First-principles data

| Compound | System | Functional | Remark | ω_harm (intensity-weighted mean) [cm-1] |
|---|---|---|---|---|
| amorphous SiO2 surface with 4.1 OH groups per nm² | band of the O-H stretch of weakly hydrogen-bonded OH bonded to Si (3 modes per cell) at the reacting site after the step O-H* + HfCl4 → O-HfCl3* + HCl, simulation cell of 1.5 nm² | rev-vdW-DF2 | such values missed their lab check in r2SCAN+rVV10; one small patch, and a learned potential made the glass; the product may have lower forms | 3604 |
| H-terminated Si(100)-(2×1) (one H per dimer atom) | band of the umbrella of CH3 bonded to O (mixed with the antisymmetric deformation of CH3 bonded to O; 3 modes per cell) at the reacting site after the step Si-H* + Si(nPr)(OMe)3 → Si-Si(nPr)(OMe)2* + MeOH, simulation cell of 1.2 nm² | rev-vdW-DF2 | the product may have lower forms | 1419 |